Calculated properties

* single Al impurity atom in glassy SiOₓ with x = 1.75, q = +1 e, averaged over the simulation cells: HSE06 on r2SCAN geometries (remark: not checked against measurements; the glass is a bond-switching model) barrier to migrate 10 Å from its lowest site 2.13 eV
* interstitially incorporated Ru in amorphous Si₃N₄, q = 0 e, averaged over the simulation cells: PBEsol on r2SCAN geometries (remark: not checked against measurements; a learned potential made the glass; the guest binds to a flaw of the glass in some cells; an electronic state is unsure) barrier to migrate 10 Å from its lowest site 3.65 eV
* interstitially incorporated Ni in amorphous Si₃N₄, q = +1 e, averaged over the simulation cells: PBEsol on r2SCAN geometries (remark: not checked against measurements; a learned potential made the glass; the guest binds to a flaw of the glass in some cells; a lower path may be missing) barrier to migrate 10 Å from its lowest site 2.14 eV
* interstitially incorporated Y in amorphous SiO₂, q = +1 e, averaged over the simulation cells: HSE06 on r2SCAN geometries (remark: the same calculation in r2SCAN missed its lab check; a learned potential made the glass; a lower path may be missing) barrier to migrate 10 Å from its lowest site 3.53 eV
* interstitially incorporated Ru in amorphous Ga₂O₃, q = +3 e, averaged over the simulation cells: PBEsol on r2SCAN geometries (remark: not checked against measurements; a learned potential made the glass; a saddle is unconfirmed; a lower path may be missing) barrier to migrate 10 Å from its lowest site 4.25 eV
* extra Cd atom in FSG dielectric (SiOF) (7% F), q = 0 e, averaged over the simulation cells: HSE06 on r2SCAN geometries (remark: not checked against measurements; the glass is a bond-switching model) barrier to migrate 10 Å from its lowest site 1.56 eV
* K dissolved interstitially in amorphous silicon nitride SiN:H with 20% H, q = +1 e, averaged over the simulation cells: DFT-r2SCAN (remark: not checked against measurements; the glass is a bond-switching model; the guest binds to a flaw of the glass in some cells) barrier to migrate 10 Å from its lowest site 2.01 eV
* an extra Tl atom in hydrogenated amorphous silicon carbonitride (SiCN:H) with 39% H, charge +1, mean over cells: HSE06 on r2SCAN geometries (remark: not checked against measurements; the glass is a bond-switching model) barrier to migrate 10 Å from its lowest site 0.94 eV
* added K atom in borophosphosilicate glass, 3 B + 2 P per 14 Si, q = +1 e, averaged over the simulation cells: HSE06 on r2SCAN geometries (remark: not checked against measurements; the glass is a bond-switching model) barrier to migrate 10 Å from its lowest site 2.05 eV
* an extra Li atom in amorphous ZrO2, charge +1, mean over cells: DD-PBE0 on r2SCAN geometries (remark: not checked against measurements; a learned potential made the glass) barrier to migrate 10 Å from its lowest site 2.26 eV
* interstitial Zn in a-C:H (36 at.% H), q = 0 e, averaged over the simulation cells: PBEsol on r2SCAN geometries (remark: not checked against measurements; the glass is a bond-switching model; a lower path may be missing) barrier to migrate 10 Å from its lowest site 1.72 eV
* interstitially incorporated Cu in amorphous MgAl₂O₄, q = +1 e, averaged over the simulation cells: r2SCAN+rVV10 on r2SCAN geometries (remark: not checked against measurements; a learned potential made the glass) barrier to migrate 10 Å from its lowest site 1.76 eV
* interstitially incorporated Al in amorphous TiO₂, q = +3 e, averaged over the simulation cells: r2SCAN+rVV10 on r2SCAN geometries (remark: not checked against measurements; a learned potential made the glass) barrier to migrate 10 Å from its lowest site 2.20 eV
* interstitially incorporated Al in amorphous MgSiO₃, q = +3 e, averaged over the simulation cells: DFT-r2SCAN (remark: not checked against measurements; a learned potential made the glass; a lower path may be missing) barrier to migrate 10 Å from its lowest site 4.05 eV
* an extra Ru atom in amorphous TiO2, charge +4, mean over cells: PBEsol on r2SCAN geometries (remark: not checked against measurements; a learned potential made the glass; a lower path may be missing) barrier to migrate 10 Å from its lowest site 3.02 eV
* Li atom dissolved interstitially in amorphous SiOCN with 11% H content, q = 0 e, averaged over the simulation cells: DD-PBE0 on r2SCAN geometries (remark: not checked against measurements; the glass is a bond-switching model; charge or spin leaves the guest in some cells) barrier to migrate 10 Å from its lowest site 1.32 eV
* an extra Cu atom in amorphous As2Se3, charge +1, mean over cells: PBEsol on r2SCAN geometries (remark: the same calculation in r2SCAN missed its lab check; a learned potential made the glass; the guest binds to a flaw of the glass in some cells) barrier to migrate 10 Å from its lowest site 0.83 eV
* extra Pb atom in FSG dielectric (SiOF) (7% F), q = +1 e, averaged over the simulation cells: DFT-r2SCAN (remark: not checked against measurements; the glass is a bond-switching model) barrier to migrate 10 Å from its lowest site 1.21 eV
* an extra Bi atom in hydrogenated amorphous silicon carbonitride (SiCN:H) with 39% H, charge 0, mean over cells: r2SCAN+rVV10 on r2SCAN geometries (remark: not checked against measurements; the glass is a bond-switching model; charge or spin leaves the guest in some cells; an electronic state is unsure) barrier to migrate 10 Å from its lowest site 2.07 eV
* interstitially incorporated Rh in amorphous Si₃N₄, q = 0 e, averaged over the simulation cells: HSE06 on r2SCAN geometries (remark: not checked against measurements; a learned potential made the glass; the guest binds to a flaw of the glass in some cells; a lower path may be missing) barrier to migrate 10 Å from its lowest site 2.97 eV
* single Cu impurity in porous organosilicate glass (SiCOH) with methyl groups numbering two-thirds of the Si atoms, q = +1 e, averaged over the simulation cells: DD-PBE0 on r2SCAN geometries (remark: not checked against measurements; the glass is a bond-switching model) barrier to migrate 10 Å from its lowest site 0.78 eV
* extra Na atom in FSG dielectric (SiOF) (7% F), q = +1 e, averaged over the simulation cells: HSE06 on r2SCAN geometries (remark: not checked against measurements; the glass is a bond-switching model) barrier to migrate 10 Å from its lowest site 0.46 eV
* interstitially incorporated Mo in amorphous GeO₂, q = +1 e, averaged over the simulation cells: r2SCAN+rVV10 on r2SCAN geometries (remark: not checked against measurements; a learned potential made the glass; charge or spin leaves the guest in some cells; a lower path may be missing) barrier to migrate 10 Å from its lowest site 4.92 eV
* interstitially incorporated Cu in amorphous ZrSiO₄, q = +2 e, averaged over the simulation cells: r2SCAN+rVV10 on r2SCAN geometries (remark: not checked against measurements; a learned potential made the glass) barrier to migrate 10 Å from its lowest site 2.03 eV